DFT results

With PET-OMat-S (machine-learned potential), we obtain for In3GaSeS3 (Pm) a shear modulus (Hill average) of 9.96 GPa, a Young's modulus (Hill average) of 24.01 GPa, a Poisson's ratio (Hill average) of 0.205, a longitudinal speed of sound in a polycrystal of 2.446 km/s, a transverse speed of sound in a polycrystal of 1.490 km/s and an elastic Debye temperature of 162.8 K. Calculations on Zn4STe3 (P3m1) with HLE17 yield an electron effective mass of 0.20 electron masses.